First-principles data

layered hexagonal GaN co-doped with 8.33 cat% Ca and 4.17 cat% Ta, held flat, 0 GPa, Ga₄₂Ca₄Ta₂N₄₈ quasirandom supercell, single configuration; r2SCAN (remark: the same calculation in HSE06 missed its lab check); computed E_gap (counting any defect levels) 1.69 eV
Br–Tl pair (neutral atoms, isolated), lowest electronic state found, interaction energy divided by the bare nuclear Coulomb repulsion; scalar-relativistic r2SCAN (remark: not checked against measurements); interatomic screening function at 0.35 Å separation 0.0832; interatomic screening function at 0.4 Å separation 0.0657; interatomic screening function at 0.45 Å separation 0.0521; interatomic screening function at 0.5 Å separation 0.0412; interatomic screening function at 0.6 Å separation 0.0266; interatomic screening function at 0.7 Å separation 0.0181
production of OH⁻ plus RuCl₂ by dissociative attachment of a free electron to vapor-phase RuCl₂(OH); CCSD(T)//ωB97X-D3(BJ) (remark: not checked against measurements; a ground state's spin is unsure); 0 K thermochemical limit for the reaction 0.68 eV
Nd-substituted polar orthorhombic HfO₂ with Nd on 6.25% of cation sites and 1.56% of the O sites vacant to compensate it, one Hf₃₀Nd₂O₆₃ quasi-random supercell as a single-domain (001) film, equibiaxial strain of +2%, Voigt axes set with 1 on the long axis and 3 on the polarization vector counted from the fluorite structure; r2SCAN+rVV10 (remark: not checked against measurements); elastic stiffness constant C11 241 GPa; elastic stiffness constant C22 356 GPa; elastic stiffness constant C33 344 GPa; elastic stiffness constant C23 106 GPa; elastic stiffness constant C13 68 GPa; elastic stiffness constant C12 75 GPa